Calculated properties

Zn(OH)2 (space group P-3m1) | r2SCAN+D4 | net moment: 0.00 μB per atom
HfRh2Pd (space group P4/mmm) | DFT (PBEsol) | energy of formation: -0.76 eV per atom
SrNiSi3 (space group I4mm) | r2SCAN meta-GGA | phonon-limited resistivity at 300 K along the best direction in r2SCAN: 16.72 μΩ cm | ratio of the highest to the lowest resistivity by direction in r2SCAN: 1.9 | phonon-limited resistivity at 77 K by Ziman's formula: 2.07 μΩ cm | rise of the phonon-limited resistivity with temperature at 300 K in r2SCAN: 0.39 % per K | Drude lifetime of the electrons at 300 K in r2SCAN: 10.4 fs | plasma energy in r2SCAN: 4.86 eV
Mg2SnS4 (space group Pnma) | r2SCAN, of the electrons alone, at long wavelengths | refractive index: 2.257 | birefringence: 0.196